Zr2ZnGa3(31-1) slab [Cm] by DFT (r2SCAN) -> surface formation energy 1.5 J/m2